formula, symmetry, functional, birefringence Δn, optical refractive index, expt.
trigonal TiO2 (titanium dioxide), "P-31m, no. 162", "HSE06, of the electrons alone, at long wavelengths", 0.118, 2.511, "TiO2 (anatase, I41/amd): refractive index = 2.52 (powder, pigment); TiO2 (rutile, P42/mnm): size of the birefringence = 0.287 (visible)"
orthorhombic BaWON2, "Pna21, no. 33", "r²SCANh, of the electrons alone, at long wavelengths", 0.402, 2.563, -
Cs5Ta2Nb3O10F10, Cm, "r²SCAN, of the electrons alone, at long wavelengths", 0.308, 1.798, -
layered perovskite strontium pyroniobate, "Cmc21, no. 36", "r²SCAN, of the electrons alone, at long wavelengths", 0.129, 2.087, "refractive index = 2.17 (at 589 nm, greatest principal value)"